Formula	Symmetry	System	Theory	Result
lead metasilicate (PbSiO3)	#221	applied [001]–[110] shear of +4.5%	MACE-MPA-0 (machine-learned potential)	total energy per atom referenced to zero strain 11.45 meV atom⁻¹; σ_shear 7.673 GPa
SnGeSi2O8	#44	(001) biaxial strain, ε = -1%	rigid-ion Morse (force field)	total energy per atom referenced to zero strain 2.629 meV atom⁻¹; half-trace of the in-plane stress tensor (compression negative) -4.452 GPa
Ga2AlN3	#8	(001) biaxial strain, ε = -1.5%	MACE-MPA-0 (machine-learned potential)	total energy per atom referenced to zero strain 5.278 meV atom⁻¹; half-trace of the in-plane stress tensor (compression negative) -5.061 GPa
4H-silicon carbide	-	(0001) biaxial strain, ε = +1.5%	GFN1-xTB (tight binding)	total energy per atom referenced to zero strain 7.590 meV atom⁻¹; half-trace of the in-plane stress tensor (compression negative) 7.006 GPa
MnFe2	#164	(0001) biaxial strain, ε = +0.75%	MACE-MPA-0 (machine-learned potential)	total energy per atom referenced to zero strain 1.231 meV atom⁻¹; half-trace of the in-plane stress tensor (compression negative) 2.351 GPa
Sc3InAlN5	Imm2	-1.5% biaxial strain in the (001) plane	PBE	total energy per atom referenced to zero strain 7.351 meV atom⁻¹; half-trace of the in-plane stress tensor (compression negative) -6.883 GPa
FeCoPtNi	#47	(010) biaxial strain, ε = +1.2%	EAM (force field)	total energy per atom referenced to zero strain 1.093 meV atom⁻¹; half-trace of the in-plane stress tensor (compression negative) 1.173 GPa
AlIn2GaN4	#8	applied [010]–[100] shear of +0.75%	PET-MAD-S 1.6+D3(BJ) (machine-learned potential)	total energy per atom referenced to zero strain 0.192 meV atom⁻¹; σ_shear 0.599 GPa